Calculated properties

We ran rev-vdW-DF2//r²SCAN+rVV10 on the reaction As (adatom) + Ge (top layer) → As (top layer) + Ge (adatom) (incorporation of an adatom) on clean Si(001)-2×1, with its top layer of Ge (2.36 nm² cell) (remark: not checked against measurements) and found that its E_incorp (negative if energetically favourable) is -0.52 eV.
We ran RPBE//r²SCAN+rVV10 on the reaction Zn (adatom) + Ga (top layer) → Zn (top layer) + Ga (adatom) (incorporation of an adatom) on clean GaN(11-20) (1.14 nm² cell) (remark: not checked against measurements) and found that its E_incorp (negative if energetically favourable) is 0.28 eV.
When the reaction P (adatom) + Sb (top layer) → P (top layer) + Sb (adatom) (incorporation of an adatom) on clean Si(001)-2×1, with its top layer of Sb (2.36 nm² cell) is calculated with rev-vdW-DF2//r²SCAN+rVV10 (remark: not checked against measurements; includes a rearrangement of the surface), the E_incorp (negative if energetically favourable) is -0.85 eV.
When the reaction Al (adatom) + Ga (top layer) → Al (top layer) + Ga (adatom) (incorporation of an adatom) on clean GaAs(110) (1.35 nm² cell) is calculated with RPBE//r²SCAN+rVV10 (remark: not checked against measurements; includes a rearrangement of the surface), the E_incorp (negative if energetically favourable) is -0.64 eV.
When the reaction Be (adatom) + In (top layer) → Be (top layer) + In (adatom) (incorporation of an adatom) on bare InP(110) (1.47 nm² supercell) is calculated with RPBE//r²SCAN+rVV10 (remark: not checked against measurements), the incorporation energy (negative if favourable) is -1.85 eV.
We ran r²SCAN+rVV10 on the reaction B (adatom) + Ge (top layer) → B (top layer) + Ge (adatom) (incorporation of an adatom) on adsorbate-free Ge(001)-(2×1) (2.56 nm² surface cell) (remark: not checked against measurements; includes a rearrangement of the surface) and found that its E_incorp (negative if energetically favourable) is -0.82 eV.
We ran HSE06-D3(BJ)//r²SCAN+rVV10 on the reaction N (adatom) + Si (top layer) → N (top layer) + Si (adatom) (incorporation of an adatom) on bare Si(001)-(2×1) surface, biaxial strain +1.5% (2.44 nm² surface cell) (remark: not checked against measurements; a bare dimer is flat rather than buckled in some state; its electronic state is in doubt; on this stretched face a flat dimer may be lower) and found that its E_incorp (negative if energetically favourable) is 0.03 eV.
When the reaction Bi (adatom) + Si (top layer) → Bi (top layer) + Si (adatom) (incorporation of an adatom) on bare Si(001)-(2×1) surface, biaxial strain −1.5% (2.29 nm² surface cell) is calculated with rev-vdW-DF2//r²SCAN+rVV10 (remark: not checked against measurements), the E_incorp (negative if energetically favourable) is -0.17 eV.